{"formula": "180° domain wall on the (100) plane in tetragonal BaTiO₃", "case": "-1% epitaxial strain, polar axis along the film normal", "xc": "PBEsol", "remark": "the same calculation in r2SCAN+rVV10 missed its lab check", "wall thickness 2ξ for a tanh profile [Å]": 2.2}
{"formula": "otherwise H-covered 4H-SiC(000-1)", "case": "reaction CH3* → CH2* + H* (decomposition of an adsorbed fragment; the group's H moves to a surface C atom that is two bonds from its site) at two neighbouring top atoms (C-CH3 and bare C), 0.98 nm² cell", "xc": "HSE06-D3(BJ)//r2SCAN+rVV10", "remark": "r2SCAN+rVV10 missed its lab check on barriers", "ΔE‡ [eV]": 1.37, "reverse activation barrier E_a(rev) [eV]": 1.54}
{"formula": "fluorosilicate glass (SiOF) with 7% F (modelled as Si36F8O68)", "case": "one Cl2 molecule", "xc": "PBE0-D3(BJ) on r2SCAN+rVV10 geometries", "remark": "not checked against measurements; the glass is a bond-switching model", "dissolution energy at the most favourable site (referenced to the free gas, negative for binding, 5-cell median) [eV]": -0.43}
{"formula": "NiAl", "sg": "Pm3̄m, no. 221", "case": "(3 2 1̄) free surface, unreconstructed (110) vicinal", "xc": "r2SCAN+rVV10 on rescaled PBEsol geometries", "remark": "not checked against measurements", "electron work function [eV]": 4.68}
{"formula": "the reaction Si2H6* → SiH3SiH2* + H* on Mo(110) precovered with 7.1 F per nm²", "case": "1.12 nm² cell", "xc": "harmonic transition-state theory on optB88-vdW//rev-vdW-DF2", "remark": "the same calculation in rev-vdW-DF2 missed its lab check on clean surfaces' barriers; the barrier may be far too high, as the path may not begin at the reactant's lowest pose; the layer rearranges into a higher form than its reference, and a lower one may exist", "log10 of the unblocked reaction probability per gas-surface encounter at 300 °C (no blocking by the layer)": 0.0}
{"formula": "Ge-alloyed polar Pca2₁ Hf₀.₂₅Zr₀.₇₅O₂ with Ge on 6.25% of cation sites", "case": "σ = 0, Zr₂₃Hf₇Ge₂O₆₄ SQS (one configuration), monodomain, direction 1 = longest axis, direction 3 = +P defined from the fluorite structure", "xc": "r2SCAN+rVV10", "clamped-ion contribution to the piezoelectric constant e33 [C/m2]": 0.59, "e33, ionic part [C/m2]": -2.42, "clamped-ion elastic modulus C33 [GPa]": 440}
{"formula": "bare (111)-oriented rhodium surface", "case": "C atom (bonded to H and 2 C, and to Rh of the surface; one of 5 alike) of intact adsorbed aniline, adsorbed at a surface density of 1.01 × 10¹⁴ per cm²", "xc": "RPBE ΔSCF on r2SCAN+rVV10 geometries", "remark": "not checked against measurements", "shift in carbon 1s binding energy, after addition of the substrate's work function before adsorption, from that of carbon bonded to H and 2 C in aniline vapour (1.39 and 1.39 Å from its non-hydrogen neighbours) [eV]": -0.29}
{"formula": "β-Si₃N₄", "sg": "P6₃/m, no. 176", "case": "antisite N on the Si sublattice, Cs geometry, charge q = +1", "xc": "r2SCAN", "average N–N bond length over 4 bonds to the defect N [Å]": 1.534, "net spin magnetic moment [Bohr magnetons]": 0}
{"formula": "Rh⁻ production from gas-phase RhF by electron attachment with F atom loss", "xc": "B2GP-PLYP-D3(BJ)//ωB97X-D3(BJ)", "remark": "not checked against measurements; an atom's spin-orbit lowering may be too small", "0 K thermochemical limit for the reaction [eV]": 2.93}
{"formula": "amorphous oxide of In and Ga in the atomic ratio 3:1", "case": "O atom (bonded to 4 In; 3.79 Å from the defect) at an O vacancy holding one H (charge +1; as H on metal; the missing O was bonded to 4 In; nearest metals In at 2.0 Å, In at 2.4 Å, In at 2.5 Å, In at 2.6 Å and In at 3.2 Å)", "xc": "HSE06 on r2SCAN geometries", "remark": "such values missed their lab check; a learned potential made the glass", "¹⁷O quadrupole coupling C_Q (eQV_zz/h) [MHz]": -2.10}
{"formula": "one Y atom on free-standing monolayer 1H-MoS2 with a 21.8° tilt boundary of pentagons and heptagons, with S-S bonds", "xc": "RPBE on r2SCAN+rVV10 geometries", "remark": "the same calculation in r2SCAN+rVV10 missed its lab check", "maximum binding energy over all sites, relative to the free atom (positive = bound) [eV]": 4.85, "energy of the transition state for crossing the sheet, with the free atom as zero [eV]": -3.66, "energy of the most strongly bound site measured from the adatom state on the pristine sheet [eV]": -3.05, "ΔE_TS for passing through the sheet (ref. adatom on pristine sheet) [eV]": -1.87}
{"formula": "In-Ga-Zn oxide (amorphous, 2:3:1 metal atomic ratio)", "case": "O atom (neighbours Ga at 1.85 Å (which has 4 O), Ga at 1.86 Å (4 O), In at 2.13 Å (5 O); 3.92 Å from the defect) at an O vacancy (charge 0; the missing O was bonded to 1 In and 3 Ga; nearest metals In at 1.8 Å, Ga at 2.0 Å, Ga at 2.3 Å, Ga at 2.3 Å and Zn at 3.5 Å)", "xc": "HSE06 on r2SCAN geometries", "remark": "such values missed their lab check; a learned potential made the glass", "¹⁷O quadrupole coupling C_Q (eQV_zz/h) [MHz]": 5.84, "η_Q": 0.40}
{"formula": "wurtzite GaN with Be on 12.5% of the cation sites and Hf on 12.5% of the cation sites", "case": "stress-free, one quasi-random Ga36Be6Hf6N48 cell, single domain", "xc": "LDA", "remark": "not checked against measurements", "e33 piezoelectric coefficient [C/m2]": 1.96, "e31 piezoelectric coefficient [C/m2]": -0.65, "e15 piezoelectric coefficient [C/m2]": -0.25, "effective piezoelectric stress coefficient e31,f of a clamped film [C/m2]": -1.49}
{"formula": "gaseous MoOI2", "case": "name: diiodooxomolybdenum", "xc": "binary-encounter-Bethe (BEB) theory on Hartree-Fock orbitals with an ωB97M-V threshold", "remark": "not checked against measurements; its ionization threshold is unsure; Hartree-Fock's electronic state may differ from DFT's", "electron-impact ionisation rate coefficient for Maxwellian electrons at kT = 2 eV [m³/s]": 6e-16, "electron-impact ionisation rate coefficient for Maxwellian electrons at kT = 3 eV [m³/s]": 4.6e-15, "electron-impact ionisation rate coefficient for Maxwellian electrons at kT = 5 eV [m³/s]": 2.7e-14, "electron-impact ionisation rate coefficient for Maxwellian electrons at kT = 10 eV [m³/s]": 1.2e-13}
{"formula": "gaseous AlH2(PMe3)", "case": "name: dihydrido(trimethylphosphine)aluminium", "xc": "ωB97M-V//ωB97X-D3(BJ)", "remark": "not checked against measurements", "electron affinity (adiabatic) [eV]": 0.61}
{"formula": "gaseous VF3", "xc": "PBE0-D3(BJ)", "min. d(V-F) (central atom–ligand) [Å]": 1.733, "longest vanadium-fluorine distance from centre to ligand [Å]": 1.749, "IAO partial charge of the central V atom [e]": 1.57, "Bader charge of the central V atom [e]": 1.98}
{"formula": "Al(N(CH₃)₂)F* on Al-terminated RuAl(100)", "xc": "rev-vdW-DF2", "minimum Al(ads)-Al(surf) bond distance [Å]": 2.70, "d(Al_ads–Ru_surf), shortest [Å]": 3.08, "d(N_ads–Al_surf), shortest [Å]": 2.02, "d(F_ads–Al_surf), shortest [Å]": 1.85, "d_Al–N of the adsorbed species [Å]": 2.02, "d_C–N of the adsorbed species [Å]": 1.48}
{"formula": "non-crystalline InGaZnO₄", "case": "O atom (bonded to 2 Ga and 1 Zn; 2.75 Å from the defect) at interstitial H (charge -1; as a hydroxyl; nearest metals Ga at 2.5 Å, Ga at 2.5 Å, Zn at 2.6 Å, Zn at 3.0 Å and In at 3.3 Å)", "xc": "r2SCAN", "remark": "not checked against measurements; a learned potential made the glass; it may ionize in a larger cell; metals trap two of the electrons, and in HSE06 such forms are almost never as stable as charge +1; includes a lasting rearrangement of the glass; without the cell's charged background, about 0.2 eV higher per unit of positive charge; with the core hole its sign may differ", "O 1s binding energy shift in the initial-state approximation, relative to the O mean in the pristine film [eV]": 0.25, "O 1s BE shift (initial state only, same atom, defective minus pristine) [eV]": -0.15}
{"formula": "aqueous cleavage of the Si-H bond of Si-H at a corner of a ten-atom cage cut from silicon and capped with H, as on a (111) face (a cluster model of silicon) by F⁻", "case": "with 3 extra explicit water molecules and 1 M etchant, via an associative route", "xc": "ωB97M-V/SMD//B3LYP-D4", "remark": "this method missed its lab check", "ΔG‡ at 25 °C (maximum rise in G from the reactants or any prior minimum) [kJ/mol]": 137.5, "decadic logarithm of the Eyring–Polanyi rate per bond in s⁻¹ at 25 °C with etchant at 1 mol dm⁻³": -11.3, "log k_2 (Eyring, per bond, k_2 in M⁻¹ s⁻¹, 25 °C, infinite dilution)": -11.3}
{"formula": "amorphous Hf2Si2O5N2", "case": "reaction Si-N + NH3 → Si-NH2 + H-N of one molecule with one Si-N bond, at one 1.69 Å bond picked as typical, with the attacked Si bonded to 2 O and 2 N, and the leaving N to 3 Si at angles of 120° and 151° to the bond", "xc": "r2SCAN on r2SCAN+rVV10 geometries", "remark": "the same calculation in r2SCAN+rVV10 missed its lab check on reaction energies; a learned potential made the glass; other bonds change too; the search is unsure in glasses with a metal; the attacked bond doesn't fully break", "ΔE_rxn (vs. free molecule + empty glass, negative = favourable) [eV]": 1.73}
{"formula": "OC(O)C(O)O adsorbed on Cu(111)", "xc": "rev-vdW-DF2", "remark": "this method missed its lab check", "energy of formation from H₂O(g), CH₄(g) and H₂(g) [eV]": 4.55}
{"formula": "gaseous hafnium tetrachloride (HfCl4)", "case": "Hf atom (bonded to 4 Cl), isolated molecule", "xc": "r2SCAN+rVV10", "d(Hf–Cl) [Å]": 2.30}
{"formula": "+1.5% in-plane-strained GaN(0001) surface covered with H apart from the reacting site", "case": "reaction CH3* + H* → CH4(g) (recombinative desorption) at two neighbouring top atoms (Ga-CH3 and Ga-H), H on 3 of every 4 surface atoms, 1.08 nm² slab cell", "xc": "rev-vdW-DF2//r2SCAN+rVV10", "remark": "r2SCAN+rVV10 missed its lab check on barriers", "ΔE‡ [eV]": 2.32, "reverse activation barrier measured from the adsorbed final state [eV]": 0.68}
{"formula": "reaction Co(Me-amd)* + H* → Co* + HMe-amd* on Co/Si-terminated CoSi(100)", "case": "HMe-amd: N,N'-dimethylacetamidine, Me-amd: N,N'-dimethylacetamidinate", "xc": "r2SCAN+rVV10//rev-vdW-DF2", "remark": "the same calculation in rev-vdW-DF2 missed its lab check; the energy of spin polarization is rev-vdW-DF2's; the saddle is only one stage's, and another may be higher; DFT didn't follow the whole path; the slab's lower magnetic state isn't used", "E_a relative to separately adsorbed reactants [eV]": 1.71}